Simulation summary

crystal; space group; system; functional; remark; result; experiment
(1 1 0) LiMgN surface; F-43m, #216; film thickness 5.3 Å; sX-LDA; -; EA 3.25 eV; -
Nb₂Mo₂C₃; C2/m, #12; Hf-for-Nb substitution, 1 in every 8 substituted; HSE06; -; mean density of states in a window of roughly ±0.4 eV centred on E_F 0.301 states/eV per atom; -
Sr₂MgSb₂; Cmc2₁, #36; -; SevenNet-0 (machine-learned potential); -; formation energy per atom -0.92 eV atom⁻¹; -
CaO2; Pna21; -; PBEsol+D3(BJ); -; calculated minimum direct band gap 3.582 eV; -
KF; Pm-3m; -; PET-MAD-S 1.6 (machine-learned potential); -; formation energy per atom -2.90 eV atom⁻¹; KF (Fm-3m): formation enthalpy = -563 kJ/mol (298 K)
V₂CrCo; P4/mmm, #123; neutral Co antisite on the Cr site, 32-atom supercell, referenced to the pure elements; PBEsol; -; formation energy 0.11 eV; -
Ta₃B₂; P4/mbm, #127; Sc-for-Ta substitution (12-fold site), 1 in every 18 substituted; BEEF-vdW; doubtful: it includes the strain energy of another functional's geometry; substitution energy 1.18 eV; -
(0 0 1) Zr₂Ti₂C₃ surface; C2/m, #12; film thickness 5.3 Å; HSEsol; -; calculated band gap 0.00 eV; -